Calculated properties

r²SCAN run on CuInTh2 in No. 225 finished: magnetization M = 0.00 Bohr magnetons per atom
r²SCAN+rVV10 run on Y2ZrGeTe6 in Pmn21 finished: magnetization M = 0.00 Bohr magnetons per atom
r²SCAN run on AlFe4GeO8 in No. 4 finished: magnetization M = 1.21 Bohr magnetons per atom
r²SCAN run on AlAs5Ga4 in No. 119 finished: magnetization M = 0.00 Bohr magnetons per atom
r²SCAN run on BaCa2O3 in Cmcm finished: magnetization M = 0.00 Bohr magnetons per atom
r²SCAN+rVV10 run on In2Se3 (indium(III) selenide) in No. 9 finished: magnetization M = 0.00 Bohr magnetons per atom
r²SCAN+rVV10 run on CoS2 (cobalt disulfide) in No. 205 finished: magnetization M = 0.33 Bohr magnetons per atom; vs lab value: saturation moment per atom 0.28 μB (bulk, printed per Co atom)
r²SCAN+rVV10 run on CaSnGe2Se4 in P4/mmm finished: magnetization M = 0.00 Bohr magnetons per atom
r²SCAN+rVV10 run on Ba2HfNbTe6 in P-1 finished: magnetization M = 0.00 Bohr magnetons per atom
r²SCAN run on BaMo2O7 in P21/c finished: magnetization M = 0.00 Bohr magnetons per atom
r²SCAN run on Ga5Si in Pmma finished: magnetization M = 0.00 Bohr magnetons per atom
r²SCAN run on AsCo4Mn2Si in No. 11 finished: magnetization M = 1.44 Bohr magnetons per atom
r²SCAN run on PrZn3MnN4 in C2/m (remark: 4f moments left out) finished: magnetization M = 0.00 Bohr magnetons per atom
r²SCAN run on Ti4MnInGa2 in Pmmm finished: magnetization M = 0.00 Bohr magnetons per atom
r²SCAN run on Cu5S4Te in No. 6 finished: magnetization M = 0.00 Bohr magnetons per atom
r²SCAN run on Mg3B2N4 in Ccce finished: magnetization M = 0.00 Bohr magnetons per atom
r²SCAN run on MnMo2Y in No. 129 finished: magnetization M = 0.41 Bohr magnetons per atom
r²SCAN+U run on Ba2MoO6Zr in No. 8 finished: magnetization M = 0.00 Bohr magnetons per atom
r²SCAN run on Al12La5V14 in No. 115 finished: magnetization M = 0.00 Bohr magnetons per atom
r²SCAN+rVV10 run on Ga2S6SiZn in No. 3 finished: magnetization M = 0.00 Bohr magnetons per atom
r²SCAN run on CuHfO6Y2 in No. 11 finished: magnetization M = 0.00 Bohr magnetons per atom
HSE06+D3 run on Ag3CuTeS in I41md finished: magnetization M = 0.00 Bohr magnetons per atom
r²SCAN run on MnTa3Ti4 in No. 229 finished: magnetization M = 0.00 Bohr magnetons per atom
r²SCAN run on La2O5Sr2 in No. 12 finished: magnetization M = 0.00 Bohr magnetons per atom
r²SCAN run on Gd2NbO5 in No. 85 (remark: the magnetic order is undecided) finished: magnetization M = 0.00 Bohr magnetons per atom
r²SCAN run on CrIrNi2 in No. 129 finished: magnetization M = 0.00 Bohr magnetons per atom
r²SCAN+rVV10 run on La2PdS5 in No. 62 finished: magnetization M = 0.00 Bohr magnetons per atom
r²SCAN+U run on Mg3O4V in No. 123 finished: magnetization M = 0.00 Bohr magnetons per atom
r²SCAN run on Co8KS8Tl3 in No. 123 finished: magnetization M = 0.00 Bohr magnetons per atom
HSE run on LiBa3RuIrO9 in P63mc finished: magnetization M = 0.00 Bohr magnetons per atom
r²SCAN run on In2IrO5 in No. 7 finished: magnetization M = 0.01 Bohr magnetons per atom
r²SCAN+U run on Lu2NiO4 in No. 62 (remark: the magnetic order is undecided) finished: magnetization M = 0.29 Bohr magnetons per atom